{"formula": "La3Ga5GeO14", "sg": "P321, #150", "xc": "r2SCAN", "La 5d orbital occupancy per atom": 1.0, "DOS-weighted average of E − E_VBM over occupied La 5d states [eV]": -2.17, "La 4f orbital occupancy per atom": 0.2, "DOS-weighted average of E − E_VBM over occupied La 4f states [eV]": -1.36, "Ga 4s orbital occupancy per atom": 0.5, "DOS-weighted average of E − E_VBM over occupied Ga 4s states [eV]": -5.01}
{"formula": "LiMg2ScSe4", "sg": "P2/m", "xc": "r2SCAN", "average QTAIM atomic volume of Li [Å^3]": 3.8, "average QTAIM atomic volume of Mg [Å^3]": 6.0, "average QTAIM atomic volume of Sc [Å^3]": 10.8, "average QTAIM atomic volume of Se [Å^3]": 34.1}
{"formula": "SrZn3(CO3)4", "sg": "R32", "xc": "r2SCAN shifted to the HSE06 gap", "threshold energy for direct absorption of 1 per micrometer [eV]": 6.78, "calculated onset energy in excess of the band gap Eg [eV]": 0.81, "threshold energy for direct absorption of 10 per micrometer [eV]": 7.31, "α_dir(589 nm) [per μm]": 0.00, "ideal solar cell efficiency η (thickness L = 0.5 μm, direct absorption) [%]": 0.0}
{"formula": "La2Ge2Bi", "sg": "P4/mbm, #127", "xc": "r2SCAN+rVV10", "real part of the relative permittivity at 633 nm": 1.8, "imaginary part of the dielectric function at 633 nm": 25}
{"formula": "Er2Co2Al", "sg": "Immm, #71", "xc": "r2SCAN", "stiffness coefficient c11 [GPa]": 145, "stiffness coefficient c12 [GPa]": 74.5, "stiffness coefficient c13 [GPa]": 79.9, "stiffness coefficient c22 [GPa]": 172, "stiffness coefficient c23 [GPa]": 51.7, "stiffness coefficient c33 [GPa]": 109}
{"formula": "Fe4Rh4Pd5", "sg": "I4/m, #87", "xc": "r2SCAN", "average volume per atom [Å³ per atom]": 14.0}
{"formula": "NiRuS4", "sg": "P21/c, #14", "xc": "r2SCAN shifted to the HSE06 gap", "refractive index for 589 nm light polarised at an angle of 22° to the a-axis": 3.79, "refractive index n at 43° from [010] (λ = 589 nm)": 3.98, "refractive index (589 nm, 49° from c)": 4.18}
{"formula": "TiPt5P", "sg": "P4/mmm, #123", "xc": "r2SCAN", "remark": "metallic, and in good metals electrons carry most of the heat", "electronic part of the thermal conductivity at 300 K derived from the electrical resistivity via the W–F law [W/m·K]": 12, "B/G ratio": 3.49, "longitudinal sound velocity vL [km s⁻¹]": 4.49, "shear-wave speed cs [km s⁻¹]": 2.04, "average sound speed v_avg [km s⁻¹]": 2.31, "TD [K]": 277, "minimum lattice thermal conductivity κ_min [W/m·K]": 0.78}
{"formula": "Cs5PmO4", "sg": "Pmmn, #59", "xc": "r2SCAN+rVV10 shifted to the HSE06 gap", "refractive index n (λ → ∞)": 1.83, "high-frequency relative permittivity": 3.34, "optical constant n at 589 nm": 1.88, "birefringence Δn at long wavelengths": 0.032, "birefringence at a wavelength of 589 nm": 0.041, "Abbe number (νd)": 23}
{"formula": "β-LiPb", "sg": "Pm-3m", "xc": "r2SCAN", "stiffness coefficient c11 [GPa]": 43.9, "stiffness coefficient c12 [GPa]": 31.3, "stiffness coefficient c44 [GPa]": 15.4}
{"formula": "Cu2Ag3", "sg": "C2/m, #12", "xc": "r2SCAN", "mean net atomic charge of Cu from Bader analysis [e]": 0.04, "mean net atomic charge of Ag from Bader analysis [e]": -0.03}
{"formula": "TaV2N", "sg": "C2/m", "xc": "r2SCAN", "Drude plasma frequency [eV]": 4.05, "root-mean-square Fermi velocity [×10⁵ m/s]": 3.89, "product of resistivity and mean free path [×10⁻¹⁶ Ω m²]": 13.1, "lowest plasma frequency ωp [eV]": 3.77, "maximum plasma energy ħω_p [eV]": 4.28, "figure of merit ρλ along the optimal transport axis [×10⁻¹⁶ Ω m²]": 11.7}
{"formula": "YZn5", "sg": "P6/mmm", "xc": "r2SCAN", "CIE 1976 lightness": 79, "a* (CIELAB colour)": -1, "b* (CIELAB color)": 0.00, "CIELAB chroma": 1}
{"formula": "Ti6Co2Ir", "sg": "Immm", "xc": "r2SCAN", "unscreened free-carrier plasma energy ħω_p [eV]": 1.65, "energy of the lowest-lying plasmon [eV]": 15.86, "solar energy absorption of an opaque layer [%]": 41, "luminous transmittance T_lum for a 10 nm thin film [%]": 15, "width of the hyperbolic frequency range [eV]": 0.00, "average imaginary part of the interband relative permittivity (800–2500 nm)": 44}
{"formula": "Rh4Ir5Pt", "sg": "C2/m, #12", "xc": "r2SCAN", "bulk elastic modulus [GPa]": 328}
{"formula": "Na3La2PaSe6", "sg": "C2/m, #12", "xc": "r2SCAN+rVV10", "calculated fundamental gap including spin–orbit effects [eV]": 0.00}
{"formula": "AlSbO4", "sg": "I41md, #109", "xc": "r2SCAN", "me* in the ab plane [mₑ]": 0.36, "electron m* (∥ c) [mₑ]": 0.30}
{"formula": "C11H8F7N2O3PS", "sg": "Pc, #7", "xc": "r2SCAN+rVV10", "electron m* (∥ c) [mₑ]": 14, "electron mass parallel to the b-axis [mₑ]": 27}
{"formula": "LiSrRhH6", "sg": "F-43m, #216", "xc": "r2SCAN", "formation energy from the elements [eV atom⁻¹]": -0.56}
{"formula": "K3LiZn2F9", "sg": "P-3m1", "xc": "r2SCAN", "CIE 1976 lightness": 8, "a* (CIELAB colour)": -1, "b* (CIELAB color)": -3, "CIELAB chroma": 3}
{"formula": "Y2Pt6Ge", "sg": "P-3m1, #164", "xc": "r2SCAN", "average imaginary part of the interband relative permittivity (800–2500 nm)": 42}
{"formula": "Ru2ZnGa2", "sg": "P4/mbm, #127", "xc": "r2SCAN", "imaginary part of the interband dielectric function at 3 eV": 12, "imaginary part of the interband dielectric function at 5 eV": 8.2}
{"formula": "KMoF6", "sg": "Immm, #71", "xc": "r2SCAN+U", "absolute value of the nuclear quadrupole coupling constant of molybdenum [MHz]": 9.31, "highest pure quadrupole resonance frequency of molybdenum [MHz]": 2.79}
{"formula": "Rb2Na3InBr6", "sg": "C2/m, #12", "xc": "r2SCAN+rVV10", "closest Na–Br contact distance [Å]": 2.97, "closest In–Br contact distance [Å]": 3.30, "closest Rb–Br contact distance [Å]": 3.33}